r2SCAN+rVV10 run on bare Cu(111), surface Cu atom (bonded to H and 9 Cu; level with the adsorbate-free surface's top heavy atom; one of 2 alike) beside the adsorbed product of the step SiH4 → SiH3* + H*, coverage 1.14 per nm² (remark: the product may have lower forms) finished: d_Cu-H = 1.71 Å, smallest bonded Cu–Cu distance = 2.49 Å, maximum Cu–Cu bond length = 2.55 Å
r2SCAN+rVV10 on rescaled rev-vdW-DF2 geometries run on single Ag dopant replacing a host atom 2.4 Å under the Al(111) surface (remark: the same calculation in rev-vdW-DF2 missed its lab check on pure metals) finished: E_f(Ag_Al) with respect to solid Ag and Al = 0.27 eV, segregation energy relative to the equivalent site 4.7 Å below the surface (negative if this site is favored) = -0.03 eV